DFT results

α-Al2O3 (R-3c), S on O's site next to a vacancy of O, in the lowest form on its migration path / DD-r2SCAN (remark: a rival form or path lies close; not checked against measurements) / algebraically smallest eigenvalue of Pij, the elastic dipole tensor, in the 0 charge state (positive if the crystal expands): 14.9 eV / middle principal value of the elastic dipole tensor Pij at q = 0 (positive = expands the crystal): 19.5 eV / largest eigenvalue of the defect force-dipole tensor at charge 0 (positive when the defect expands the lattice): 29.8 eV